DFT results

Within r2SCAN+rVV10 with HSE06 band edges, P-3m1 Ge2As2Te5(0001) on Pca21 HfO2(100) is found to have a VBO (film relative to the substrate) of 3.47 eV and a CBO (film relative to the substrate) of -2.12 eV.

Ge (100) (Fd$\bar{3}$m) covered by CoCr$_{2}$O$_{4}$ (100) (Fd$\bar{3}$m) was studied in r2SCAN+rVV10 with HSE06 band edges, where its VBO (film relative to the substrate) equals -2.18 eV and its CBO (film relative to the substrate) equals 1.00 eV.

Within r2SCAN+rVV10 with HSE06 band edges, Fm-3m BaF2(110) on Pnma YAlO3(100), fit 2 is found to have a VBO (film relative to the substrate) of -3.28 eV and a CBO (film relative to the substrate) of -1.80 eV.

Within r2SCAN+rVV10 with HSE06 band edges, Fm-3m BaO(100) on Fd-3m Si(110), fit 3 is found to have a VBO (film relative to the substrate) of -1.71 eV and a CBO (film relative to the substrate) of 0.406 eV.

WS$_{2}$ (0001) (P6$_{3}$/mmc) covered by ZrO$_{2}$ (111) (Fm$\bar{3}$m) was studied in r2SCAN+rVV10 with HSE06 band edges, where its VBO (film relative to the substrate) equals -2.23 eV and its CBO (film relative to the substrate) equals 1.26 eV.

I41/a CaMoO4(001) on I-4 Cu2ZnSnS4(001), fit 2 was studied in r2SCAN+rVV10 with HSE06 band edges, where its VBO (film relative to the substrate) equals -3.41 eV and its CBO (film relative to the substrate) equals 0.0809 eV.

Within r2SCAN+rVV10 with HSE06 band edges, RbPrSe$_{2}$ (10$\bar{1}$4) (R$\bar{3}$m) covered by SnS$_{2}$ (0001) (P$\bar{3}$m1) (remark: 4f levels left out) is found to have a VBO (film relative to the substrate) of -1.77 eV and a CBO (film relative to the substrate) of -2.00 eV.

TaON (100) (P2$_{1}$/c) covered by HfO$_{2}$ (100) (P4$_{2}$/nmc), fit 2 was studied in r2SCAN+rVV10 with HSE06 band edges, where its VBO (film relative to the substrate) equals -0.485 eV and its CBO (film relative to the substrate) equals 2.74 eV.